compound & space group & case & functional & remark & result & lab value \\
\hline
CoAl & R-3m & spins ferromagnetic & r2SCAN & doubtful: it includes the strain energy of another functional's geometry & formation energy -0.17 eV per atom & CoAl (CsCl type, Pm-3m): formation enthalpy -26.4 kcal/mol \\
α-CsCl & Pm-3m & - & r2SCAN+D3(BJ) & - & Poisson's ratio (Hill average) 0.243; longitudinal speed of sound in a polycrystal 3.014 km/s; transverse speed of sound in a polycrystal 1.757 km/s; elastic Debye temperature 178.3 K & Poisson's ratio 0.27, longitudinal speed of sound 2.82 km/s (CsCl type, 286 K, Hill average from single-crystal constants, ultrasonic pulse), transverse speed of sound 1.585 km/s (CsCl structure, polycrystal, derived from elastic constants and density, VRH average), Debye temperature 175 K (from measurements near half the Debye temperature) \\
HfZrTiO6 & P3m1 & - & r2SCAN & doubtful: it includes the strain energy of another functional's geometry & formation energy -3.54 eV per atom & - \\
rubidium antimonide RbSb2 & #12 & - & PBE & - & computed smallest direct gap 0.702 eV & - \\
LiCoOSe & #160 & - & PBE+U & - & lowest optical phonon at the zone centre (negative if imaginary) 197.3 cm⁻¹ & - \\
copper manganese nickel fluoride CuMnNiF6 & #102 & - & r2SCAN & - & magnetic moment 0.00 μB per atom & - \\
In6AlAs4Sb3 & #44 & - & PBE+D3(BJ) & - & volume 30.6 Å³ per atom & - \\
ordered Hf0.25Zr0.75O2 & #115 & (100) biaxial strain, ε = +2.25% & PET-OMat-S (machine-learned potential) & - & energy relative to the unstrained cell 8.492 meV/atom; mean in-plane stress, positive in tension 4.870 GPa & - \\
zinc blende BP & - & - & PBE & - & computed band gap 1.23 eV & band gap 2.1 eV (zincblende, 300 K) \\
strontium lead titanium oxide SrPbTi2O6 & #99 & - & HSE06 & - & computed band gap 2.72 eV & Pb0.5Sr0.5TiO3 (alloy): optical gap 3.55 eV (film) \\
Mn2PdZn & P4/mmm & +2.4% biaxial strain in the (001) plane, other dimensions held & PBE & not the ground state & mean distance to the nearest neighbour 2.711 Å; shortest distance from Pd to its first shell of neighbours 2.725 Å; longest distance from Pd to its first shell of neighbours 3.196 Å & - \\
AlTaC2 & P3m1 & - & PBEsol & - & density 8.149 g/cm³; mean distance to the nearest neighbour 2.036 Å; lattice constant a 3.404 Å; lattice constant c 14.13 Å; mean distance from the Ta site to its first shell of neighbours 2.134 Å & - \\
L10 CoPd & - & under biaxial strain of +2% in the (001) plane, other dimensions fixed & PBEsol & - & computed band gap 0.00 eV & unstrained Pd0.5Co0.5 (alloy): band gap 0 eV (metallic, no gap) \\
scandium yttrium aluminum oxide Sc2YAlO6 & #146 & - & MACE-MPA-0 (machine-learned potential) & - & elastic constant C44 77.46 GPa; Poisson's ratio (Hill average) 0.301; longitudinal speed of sound in a polycrystal 8.003 km/s; transverse speed of sound in a polycrystal 4.269 km/s; elastic Debye temperature 623.4 K & - \\
copper iron vanadium oxide CuFeV4O12 & #2 & uniaxially strained by -0.5% along [100] & CHGNet 0.3.0 (machine-learned potential) & - & volume 13.3 Å³ per atom & - \\
ordered Mg0.25Zn0.75S0.5Se0.5 & #156 & at 4 GPa & PBE+D3(BJ) & - & electron effective mass 0.17 electron masses & - \\
TiMoAl6 & P4/mmm & -2.4% biaxial strain in the (001) plane & PET-OMAD-S (machine-learned potential) & - & volume 14.5 Å³ per atom & - \\
ordered Zr0.25Ti0.75N & #12 & under biaxial strain of +3% in the (010) plane, other dimensions fixed & PBE & - & density of states within about 0.2 eV of the Fermi level 0.457 states/eV per atom; energy relative to the unstrained cell 32.09 meV/atom; mean in-plane stress, positive in tension 15.70 GPa & - \\
ordered Ba0.5Sr0.5TiO3 & #225 & - & PBEsol & without LO-TO splitting & highest zone-center phonon 781 cm⁻¹ & - \\
zirconium tantalum tungsten carbide ZrTa3WC5 & #8 & (010) biaxial strain, ε = +0.75% & MACE-MPA-0 (machine-learned potential) & - & energy relative to the unstrained cell 2.649 meV/atom; mean in-plane stress, positive in tension 4.943 GPa & - \\
Ru3Co2 intermetallic & #164 & - & PBE & - & volume 13.8 Å³ per atom & - \\
sodium lanthanum zirconium oxide NaLaZr2O6 & #121 & (001) biaxial strain, ε = +2% & PBE & - & energy relative to the unstrained cell 8.639 meV/atom; mean in-plane stress, positive in tension 5.086 GPa & - \\
YGaSc2Al2N6 & #5 & - & PET-OMat-S+D3(BJ) (machine-learned potential) & - & volume 10.6 Å³ per atom & - \\
hafnium titanium nitride Hf5TiN6 & #123 & - & AM05 & - & volume 11.1 Å³ per atom & - \\